crystal & case & method & remark & result \\
\hline
clean GaN(10$\bar{1}$0) & ordered monolayer of the carboxylic acid C12H24O2 (R-COOH → RCOO* + H*, R = undecyl, H* on a surface anion), 4.06 molecules/nm², 2 per cell & optB88-vdW on rev-vdW-DF2 geometries & this kind of calculation missed its lab check; such changes were mostly too negative & vacuum level shift ΔE$_{vac}$ on coating, excluding band bending -0.83 eV \\
clean ZrN(100) & ordered monolayer of the carboxylic acid C19H38O2 (R-COOH → RCOO* + ½ H2, R = octadecyl), 3.18 molecules/nm², 1 per cell & r2SCAN+rVV10 on rev-vdW-DF2 geometries & this kind of calculation missed its lab check; such changes were mostly too negative & work function shift ΔΦ on coating 0.26 eV \\
bare Rh(111) substrate & ordered monolayer of the carboxylic acid C13H23F3O2 (R-COOH → RCOO* + ½ H2, R = 12,12,12-trifluorododecyl), 4.02 molecules/nm², 1 per cell & r2SCAN+rVV10 on rev-vdW-DF2 geometries & this kind of calculation missed its lab check; such changes were mostly too negative & work function shift ΔΦ on coating -0.15 eV \\
clean AlN(10$\bar{1}$0) & ordered monolayer of the phosphonic acid C11H25O3P (R-PO(OH)2 → RPO3H* + H*, R = undecyl, H* on a surface anion), 2.59 molecules/nm², 2 per cell & r2SCAN+rVV10 on rev-vdW-DF2 geometries & this kind of calculation missed its lab check; such changes were mostly too negative; protons moved, so the layer isn't quite the equation's product & vacuum level shift ΔE$_{vac}$ on coating, excluding band bending 1.75 eV \\
bare (001) face of tetragonal W$_{2}$N adopting the β-Mo$_{2}$N structure & ordered monolayer of the thiol C8H18S (R-SH → RS* + ½ H2, R = octyl), 3.64 molecules/nm², 2 per cell & r2SCAN+rVV10 on rev-vdW-DF2 geometries & this kind of calculation missed its lab check; such changes were mostly too negative & work function shift ΔΦ on coating -0.78 eV \\
clean NiAl(110) & ordered monolayer of the thiol C6HF5S (R-SH → RS* + ½ H2, R = pentafluorophenyl), 2.89 molecules/nm², 1 per cell & optB88-vdW on rev-vdW-DF2 geometries & this kind of calculation missed its lab check; such changes were mostly too negative; noisy by about 0.05 eV & work function shift ΔΦ on coating 0.11 eV \\
bare Ir(111) substrate & ordered monolayer of the sulfonic acid C4H10O3S (R-SO3H → RSO3* + ½ H2, R = butyl), 3.93 molecules/nm², 1 per cell & rev-vdW-DF2 & this kind of calculation missed its lab check; such changes were mostly too negative & work function shift ΔΦ on coating -0.53 eV \\
bare W(110) substrate & ordered monolayer of the carboxylic acid C8H8O2 (R-COOH → RCOO* + ½ H2, R = benzyl), 4.72 molecules/nm², 2 per cell & optB88-vdW on rev-vdW-DF2 geometries & this kind of calculation missed its lab check; such changes were mostly too negative; noisy by about 0.05 eV; a carboxylate has bent over, and binds through its carbon too & work function shift ΔΦ on coating -1.41 eV \\
bare Ag(111) & ordered monolayer of the sulfonic acid C18H38O3S (R-SO3H → RSO3* + ½ H2, R = octadecyl), 3.97 molecules per nm², 2 per cell & r2SCAN+rVV10 on rev-vdW-DF2 geometries & this kind of calculation missed its lab check; such changes were mostly too negative & work function shift ΔΦ on coating -0.99 eV \\
bare Ta(110) & ordered monolayer of the carboxylic acid C9H18O2 (R-COOH → RCOO* + ½ H2, R = octyl), 5.21 molecules per nm², 2 per cell & r2SCAN+rVV10 on rev-vdW-DF2 geometries & this kind of calculation missed its lab check; such changes were mostly too negative; a carboxylate has bent over, and binds through its carbon too & work function shift ΔΦ on coating -1.45 eV \\
bare α-Al2O3(0001) & ordered monolayer of the carboxylic acid C7H5F9O2 (R-COOH → RCOO* + H*, R = 1H,1H,2H,2H-perfluorohexyl, H* on a surface anion), 2.56 molecules per nm², 1 per cell & rev-vdW-DF2 & this kind of calculation missed its lab check; such changes were mostly too negative; includes a rearrangement of the surface & vacuum level shift ΔE$_{vac}$ on coating, excluding band bending -0.64 eV \\
bare Al(111) substrate & ordered monolayer of the thiol C11H24OS (R-SH → RS* + ½ H2, R = 11-hydroxyundecyl), 4.84 molecules/nm², 1 per cell & rev-vdW-DF2 & this kind of calculation missed its lab check; such changes were mostly too negative; a thicker slab binds a little more weakly & work function shift ΔΦ on coating -0.71 eV \\
clean MgO(100) & ordered monolayer of the sulfonic acid C18H38O3S (R-SO3H → RSO3* + H*, R = octadecyl, H* on a surface anion), 3.79 molecules/nm², 1 per cell & r2SCAN+rVV10 on rev-vdW-DF2 geometries & this kind of calculation missed its lab check; such changes were mostly too negative & vacuum level shift ΔE$_{vac}$ on coating, excluding band bending 0.96 eV \\
uncoated rutile-phase TiO$_{2}$(110) & ordered monolayer of the sulfonic acid C4H10O3S (R-SO3H → RSO3* + H*, R = butyl, H* on a surface anion), 3.49 molecules/nm², 2 per cell & BEEF-vdW on rev-vdW-DF2 geometries & this kind of calculation missed its lab check; sensitive to the slab's thickness; such changes were mostly too negative & vacuum level shift ΔE$_{vac}$ on coating, excluding band bending -0.50 eV \\
bare RuAl(110) & ordered monolayer of the phosphonic acid C7H9O3P (R-PO(OH)2 → RPO3H* + ½ H2, R = benzyl), 3.19 molecules per nm², 2 per cell & BEEF-vdW on rev-vdW-DF2 geometries & this kind of calculation missed its lab check; r2SCAN+rVV10's magnetism here may be an artefact; such changes were mostly too negative & work function shift ΔΦ on coating -1.39 eV \\
bare Pt(111) substrate & ordered monolayer of the carboxylic acid C12H25NO2 (R-COOH → RCOO* + ½ H2, R = 11-aminoundecyl), 4.28 molecules/nm², 2 per cell & optB88-vdW on rev-vdW-DF2 geometries & this kind of calculation missed its lab check; such changes were mostly too negative; noisy by about 0.05 eV & work function shift ΔΦ on coating -2.67 eV \\
bare rutile SnO2(110) & ordered monolayer of the phosphonic acid C6H7O3P (R-PO(OH)2 → RPO3H* + H*, R = phenyl, H* on a surface anion), 4.66 molecules per nm², 2 per cell & BEEF-vdW on rev-vdW-DF2 geometries & this kind of calculation missed its lab check; sensitive to the slab's thickness; such changes were mostly too negative; not every molecule is bonded to the surface; protons moved, so the layer isn't quite the equation's product & vacuum level shift ΔE$_{vac}$ on coating, excluding band bending -2.35 eV \\
bare Ru(0001) substrate & ordered monolayer of the amine C18H39N (R-NH2 → RNH2*, R = octadecyl), 4.54 molecules/nm², 2 per cell & rev-vdW-DF2 & this kind of calculation missed its lab check; such changes were mostly too negative & work function shift ΔΦ on coating -3.03 eV \\
bare Cu(100) substrate & ordered monolayer of the alcohol C12H26O (R-OH → RO* + ½ H2, R = dodecyl), 3.94 molecules/nm², 1 per cell & r2SCAN+rVV10 on rev-vdW-DF2 geometries & this kind of calculation missed its lab check; such changes were mostly too negative & work function shift ΔΦ on coating -0.67 eV \\
clean monoclinic ZrO$_{2}$($\bar{1}$11) & ordered monolayer of the carboxylic acid C12H24O3 (R-COOH → RCOO* + H*, R = 11-hydroxyundecyl, H* on a surface anion), 4.51 molecules/nm², 2 per cell & rev-vdW-DF2 & this kind of calculation missed its lab check; such changes were mostly too negative & vacuum level shift ΔE$_{vac}$ on coating, excluding band bending -1.27 eV \\
bare w-ZnO(10$\bar{1}$0) & ordered monolayer of the carboxylic acid C3H6O2 (R-COOH → RCOO* + H*, R = ethyl, H* on a surface anion), 3.98 molecules/nm², 2 per cell & optB88-vdW on rev-vdW-DF2 geometries & this kind of calculation missed its lab check; such changes were mostly too negative & vacuum level shift ΔE$_{vac}$ on coating, excluding band bending -0.65 eV \\
bare Ni(111) substrate & ordered monolayer of the carboxylic acid C7H5F9O2 (R-COOH → RCOO* + ½ H2, R = 1H,1H,2H,2H-perfluorohexyl), 2.4 molecules/nm², 1 per cell & rev-vdW-DF2 & this kind of calculation missed its lab check; such changes were mostly too negative & work function shift ΔΦ on coating 0.30 eV \\
clean TiN(100) & ordered monolayer of the carboxylic acid C7H5F9O2 (R-COOH → RCOO* + ½ H2, R = 1H,1H,2H,2H-perfluorohexyl), 3.2 molecules/nm², 2 per cell & BEEF-vdW on rev-vdW-DF2 geometries & this kind of calculation missed its lab check; such changes were mostly too negative & work function shift ΔΦ on coating 1.28 eV \\
bare Au(111) substrate & ordered monolayer of the carboxylic acid C7H5F9O2 (R-COOH → RCOO* + ½ H2, R = 1H,1H,2H,2H-perfluorohexyl), 2.29 molecules/nm², 1 per cell & r2SCAN+rVV10 on rev-vdW-DF2 geometries & this kind of calculation missed its lab check; such changes were mostly too negative; without the herringbone reconstruction & work function shift ΔΦ on coating 0.67 eV \\